ZrGe2O6 (P-31m) by PET-OMAD-S (machine-learned potential) => elastic constant C44 140.3 GPa, Poisson's ratio (Hill average) 0.276, longitudinal speed of sound in a polycrystal 7.995 km/s, transverse speed of sound in a polycrystal 4.446 km/s, elastic Debye temperature 674.2 K
Zn2Mg4S3Se3 (P3m1) by MACE-MPA-0 (machine-learned potential) => elastic constant C44 18.19 GPa, Poisson's ratio (Hill average) 0.328, longitudinal speed of sound in a polycrystal 5.000 km/s, transverse speed of sound in a polycrystal 2.530 km/s, elastic Debye temperature 292.3 K
Sn3CdS4 (P4/mmm) by PBEsol => elastic constant C44 15.81 GPa, Poisson's ratio (Hill average) 0.301, longitudinal speed of sound in a polycrystal 4.307 km/s, transverse speed of sound in a polycrystal 2.298 km/s, elastic Debye temperature 269.8 K
ScAgPtZn (F-43m) by HSE06 => elastic constant C44 54.12 GPa, Poisson's ratio (Hill average) 0.380
In4NP2As (P-4m2) by PET-OMat-S (machine-learned potential) => elastic constant C44 41.30 GPa, Poisson's ratio (Hill average) 0.286, Vickers hardness (empirical estimate) 4.858 GPa, longitudinal speed of sound in a polycrystal 4.519 km/s, transverse speed of sound in a polycrystal 2.475 km/s, elastic Debye temperature 284.4 K
PtRu5 (P-62m) by PET-MAD-S 1.6 (machine-learned potential) => elastic constant C44 120.7 GPa, Poisson's ratio (Hill average) 0.278, longitudinal speed of sound in a polycrystal 5.730 km/s, transverse speed of sound in a polycrystal 3.177 km/s, elastic Debye temperature 439.4 K
Tl2ThF6 (P-62m) by SevenNet-l3i5 (machine-learned potential) => elastic constant C44 8.64 GPa, Poisson's ratio (Hill average) 0.393, longitudinal speed of sound in a polycrystal 2.726 km/s, transverse speed of sound in a polycrystal 1.147 km/s, elastic Debye temperature 146.6 K
Te2As2Se (R-3m) by MACE-MPA-0+D3(BJ) (machine-learned potential) => elastic constant C44 11.00 GPa, Poisson's ratio (Hill average) 0.298
Sc2AgAsSe2 (I-4m2) by PET-OMAD-S (machine-learned potential) => elastic constant C44 8.15 GPa, Poisson's ratio (Hill average) 0.442, longitudinal speed of sound in a polycrystal 3.862 km/s, transverse speed of sound in a polycrystal 1.248 km/s, elastic Debye temperature 141.3 K
Mg2SeI2 (P-3m1) by PET-OMAD-S+D3(BJ) (machine-learned potential) => elastic constant C44 18.07 GPa, Poisson's ratio (Hill average) 0.230
KRhS2 (P-3m1) by PET-MAD-S 1.6 (machine-learned potential) => elastic constant C44 31.45 GPa, Poisson's ratio (Hill average) 0.274, longitudinal speed of sound in a polycrystal 5.266 km/s, transverse speed of sound in a polycrystal 2.940 km/s, elastic Debye temperature 357.6 K
GaCd3Sr (I4mm) by MACE-MPA-0 (machine-learned potential) => elastic constant C44 21.36 GPa, Poisson's ratio (Hill average) 0.303, longitudinal speed of sound in a polycrystal 3.073 km/s, transverse speed of sound in a polycrystal 1.633 km/s, elastic Debye temperature 183.4 K